Simulation summary

When NiCoPtAl3 in P4mm, tetragonal is calculated with PET-OMat-S (machine-learned potential), the ΔEf is -0.72 eV/atom.
When GeBiSb3Te7 in P3m1 is calculated with PET-OMAD-S (machine-learned potential) (remark: doubtful: it includes the strain energy of another functional's geometry), the ΔEf is -0.14 eV/atom.
We ran PBEsol on PtIr7Ge7Si in Cm, monoclinic and found that its ΔEf is -0.41 eV/atom.
When BiSbS3 in R3m, rhombohedral is calculated with r2SCAN+D3(BJ), the ΔEf is -0.38 eV/atom.
When Ba2PbTiO6 in Fm-3m is calculated with r2SCAN+rVV10, the ΔEf is -2.74 eV/atom.
When Mg2Cd2SeTe3 in Pmmm is calculated with r2SCAN, the ΔEf is -0.76 eV/atom.
When Nb3Mo3RhAl in Pmm2 is calculated with PET-OMat-S (machine-learned potential), the ΔEf is -0.20 eV/atom.
We ran r2SCAN on Cd2HfSnO6 in R3, rhombohedral and found that its ΔEf is -2.20 eV/atom.
We ran vdW-DF-cx on IrCo3 in R-3m, rhombohedral (remark: doubtful: it includes the strain energy of another functional's geometry) and found that its ΔEf is 0.10 eV/atom.
We ran rSCAN on Ge5C3 in P3m1, trigonal (remark: doubtful: it includes the strain energy of another functional's geometry) and found that its ΔEf is 0.50 eV/atom.
We ran MACE-MPA-0 (machine-learned potential) on 1T-PtSe2 (remark: doubtful: it includes the strain energy of another functional's geometry) and found that its ΔEf is -0.35 eV/atom.
When Cu2PbSnS5 in P3m1, trigonal is calculated with vdW-DF-cx, the ΔEf is -0.34 eV/atom.
When AlB3N3P in P3m1, trigonal is calculated with PBE+D3(BJ), the ΔEf is -0.13 eV/atom.
When Fe6Co5Pt in Pmmm, orthorhombic is calculated with PBEsol, the ΔEf is -0.02 eV/atom.
When Pb5C4Ge in P3m1, trigonal is calculated with LDA (remark: doubtful: it includes the strain energy of another functional's geometry), the ΔEf is 1.33 eV/atom.
We ran WC on Ge2SiC in P-6m2 (remark: doubtful: it includes the strain energy of another functional's geometry) and found that its ΔEf is 1.31 eV/atom.